Computed values

With vdW-DF3-opt2, we obtain for the (010) surface of La5RuSn2 (space group Pbam) (18.7 Å film) a vacuum work function of 3.17 eV. Calculations on the trigonal RbScGeCl6 (11-20) surface (space group P312, #149) (thickness t = 10.0 Å) with PBEsol yield a theoretical Eg^dir of 3.048 eV. Calculations on a neutral O monovacancy (V_O) (next to 2 Fe) in tetragonal BaLa4FeCu4O13 (space group P4/m, #83) (46-atom supercell) with PBEsol (remark: doubtful) yield a net spin magnetization integrated over the cell of 7.258 μ_B. Calculations on Ca substituting for Y (Ca_Y) (13-fold site) in tetragonal MgY2 (space group P4/mmm, #123) (on 1 of 16 sublattice sites) with PET-OMat-S (machine-learned potential) yield a ΔE_sub of 0.25 eV. Calculations on a neutral Li interstitial in Y6CoI10 (space group P-1) (34-atom cell) with r2SCAN+rVV10 yield a net spin magnetization integrated over the cell of 1 μ_B and a maximum spin magnetic moment on a single atom of 0.483 μ_B. With r2SCAN, we obtain for orthorhombic Y2NiPdAs2 (space group Pmc2_1, #26) a cell volume per atom of 19.1 Å^3/atom. Calculations on PtInGa (space group F-43m) with r2SCAN yield a density ρ of 10.60 g cm⁻³, a mean nearest-neighbour distance of 2.683 Å, a mean separation ⟨d⟩ between indium and its 4 closest neighbors of 2.683 Å and a mean separation ⟨d⟩ between gallium and its 4 closest neighbors of 2.683 Å. Calculations on the tetragonal Mg2HfGa5 (100) surface (space group I4/mmm, #139) (thickness t = 4.0 Å) with r2SCAN yield a surface energy of 1.03 J/m^2. With HSE06, we obtain for the hexagonal Sc2SnN (11-20) surface (space group P6_3/mmc, #194) (thickness t = 8.2 Å) a theoretical band-gap energy of 0.00 eV. Calculations on the tetragonal TiPt7 (100) surface (space group I4/mmm, #139) (thickness t = 5.8 Å) with PBEsol yield an electronic DOS in a window of about ±0.2 eV centered on the Fermi energy of 1.055 states/eV per atom. With DSH, we obtain for SrSc2O4 (space group Cmcm) a theoretical max. energy gap near EF of 5.911 eV and a theoretical energy separation between the highest filled and lowest empty states of 5.911 eV. Calculations on monoclinic TaPtGe (space group P2_1/m, #11) with HSE06 yield an elastic-constant Debye temperature TD of 309.1 K.